[DFT-PBEsol] bcc Fe [Im-3m], (110) surface, 5.9 Å film: near-Fermi-level density of states (DOS, window half-width ≈ 0.2 eV) = 1.144 states/eV per atom, largest on-site spin moment = 2.535 μ_B
[DFT (LDA)] WGeSi [I4mm], (110)-oriented surface, 11.5 Å thick film: near-Fermi-level density of states (DOS, window half-width ≈ 0.2 eV) = 0.622 states/eV per atom
[DFT-PBEsol] TaNbCN [R3m]: near-Fermi-level density of states (DOS, window half-width ≈ 0.2 eV) = 0.295 states/eV per atom, average electron speed at the Fermi level = 7.789 10⁵ m/s
[DFT (LDA)] Pd, (001)-cut slab, thickness ≈ 10 Å, Cu substituted for the outermost Pd: near-Fermi-level density of states (DOS, window half-width ≈ 0.2 eV) = 1.221 states/eV per atom
[vdW-DF2] Mo2ReS3Se3 [Cm]: near-Fermi-level density of states (DOS, window half-width ≈ 0.2 eV) = 0.574 states/eV per atom
[DFT-r2SCAN] TaSiAs [P4/nmm], (100) surface, 5.2 Å film: near-Fermi-level density of states (DOS, window half-width ≈ 0.2 eV) = 0.769 states/eV per atom
[DFT-PBEsol] delta-TiN: near-Fermi-level density of states (DOS, window half-width ≈ 0.2 eV) = 0.423 states/eV per atom, average electron speed at the Fermi level = 7.045 10⁵ m/s
[DFT-PBE] rock-salt HfC, (001)-oriented surface, 11.5 Å thick film: near-Fermi-level density of states (DOS, window half-width ≈ 0.2 eV) = 0.147 states/eV per atom
[PBE+D3(BJ)] HfVTe4 [P2/m], 2D slab, thickness of 2 layers: near-Fermi-level density of states (DOS, window half-width ≈ 0.2 eV) = 0.495 states/eV per atom, spin polarization around the Fermi energy = 54.37 %, largest on-site spin moment = 1.456 μ_B
[LDA (VWN)] alpha-Mg, (10-10)-oriented surface, 11.0 Å thick film: near-Fermi-level density of states (DOS, window half-width ≈ 0.2 eV) = 0.411 states/eV per atom
[DFT-PBE] C1b MnPtSb, (110)-oriented surface, 8.8 Å thick film: near-Fermi-level density of states (DOS, window half-width ≈ 0.2 eV) = 0.382 states/eV per atom, spin polarization around the Fermi energy = 42.11 %, largest on-site spin moment = 3.969 μ_B
[DFT-r2SCAN] Be2YNbSi2 [P-3m1], (11-20)-oriented surface, 3.7 Å thick film: near-Fermi-level density of states (DOS, window half-width ≈ 0.2 eV) = 0.758 states/eV per atom
[DFT-PBE] PdSe2 [Pa-3], (001)-oriented surface, 9.4 Å thick film: near-Fermi-level density of states (DOS, window half-width ≈ 0.2 eV) = 0.417 states/eV per atom
[DFT (LDA)] CoPtSi2 [Pmc2_1], (010)-oriented surface, 11.8 Å thick film: near-Fermi-level density of states (DOS, window half-width ≈ 0.2 eV) = 0.312 states/eV per atom
[WC] CaSi, (001)-cut slab, thickness ≈ 8 Å, La substituted for the outermost Ca: near-Fermi-level density of states (DOS, window half-width ≈ 0.2 eV) = 0.453 states/eV per atom
[DFT-PBEsol] Ta3Ge5Si [C2]: near-Fermi-level density of states (DOS, window half-width ≈ 0.2 eV) = 0.388 states/eV per atom
[DFT-PBEsol] CaMnFeAs2 [I-4m2], (100) surface, 3.8 Å film: near-Fermi-level density of states (DOS, window half-width ≈ 0.2 eV) = 0.768 states/eV per atom, spin polarization around the Fermi energy = -43.64 %, largest on-site spin moment = 3.007 μ_B
[DFT-PBEsol] ScS, (110)-cut slab, thickness ≈ 9 Å, La substituted for the outermost Sc: near-Fermi-level density of states (DOS, window half-width ≈ 0.2 eV) = 0.733 states/eV per atom
[PW91] Pb3Ge2Si [P3m1], (11-20)-oriented surface, 6.8 Å thick film: near-Fermi-level density of states (DOS, window half-width ≈ 0.2 eV) = 0.402 states/eV per atom
[DFT-PBE] B1 AlAs, (001)-oriented surface, 10.5 Å thick film: near-Fermi-level density of states (DOS, window half-width ≈ 0.2 eV) = 0.370 states/eV per atom
[DFT-PBE] HfMoN2 [P-6m2], (11-20) surface, 7.3 Å film: near-Fermi-level density of states (DOS, window half-width ≈ 0.2 eV) = 0.339 states/eV per atom
[DFT-PBEsol] TaW2 [Fmmm], (100)-oriented surface, 4.8 Å thick film (remark: doubtful: the cells may differ in a second way, such as a distortion that only some of them made, so their differences needn't come from the stated change): near-Fermi-level density of states (DOS, window half-width ≈ 0.2 eV) = 1.401 states/eV per atom
[DFT-PBEsol] marcasite LiO2 [Pnnm], (001) surface, 6.6 Å film: near-Fermi-level density of states (DOS, window half-width ≈ 0.2 eV) = 0.775 states/eV per atom
[DFT (LDA)] TaMo [Cmmm]: near-Fermi-level density of states (DOS, window half-width ≈ 0.2 eV) = 0.705 states/eV per atom, average electron speed at the Fermi level = 6.655 10⁵ m/s
[DFT (LDA)] Hf2CN [P-3m1], (10-10) surface, 11.0 Å film: near-Fermi-level density of states (DOS, window half-width ≈ 0.2 eV) = 0.488 states/eV per atom
[DFT (LDA)] Cu2HfP2 [P-3m1]: near-Fermi-level density of states (DOS, window half-width ≈ 0.2 eV) = 0.130 states/eV per atom
[PBEsol+D3(BJ)] AgCuSn, (001)-cut slab, roughly 13 angstroms thick (remark: doubtful): near-Fermi-level density of states (DOS, window half-width ≈ 0.2 eV) = 0.348 states/eV per atom
[DFT (LDA)] In2GaN2As [Imm2], (010) surface, 3.7 Å film (remark: doubtful): near-Fermi-level density of states (DOS, window half-width ≈ 0.2 eV) = 0.052 states/eV per atom
[WC] 4H-Ag [P6_3/mmc], (0001)-oriented surface, 4.7 Å thick film (remark: doubtful: the k-mesh, or the interpolation on it, may be too coarse): near-Fermi-level density of states (DOS, window half-width ≈ 0.2 eV) = 0.302 states/eV per atom
[DFT-PBEsol] MnNiAl2 [P4/mmm], (110)-oriented surface, 4.0 Å thick film: near-Fermi-level density of states (DOS, window half-width ≈ 0.2 eV) = 0.809 states/eV per atom, spin polarization around the Fermi energy = -34.57 %, largest on-site spin moment = 3.126 μ_B
[DFT-PBEsol] CdCuGe [Ima2], (010)-oriented surface, 12.7 Å thick film: near-Fermi-level density of states (DOS, window half-width ≈ 0.2 eV) = 0.422 states/eV per atom
[DFT (LDA)] RhAuPb4 [I422]: near-Fermi-level density of states (DOS, window half-width ≈ 0.2 eV) = 0.489 states/eV per atom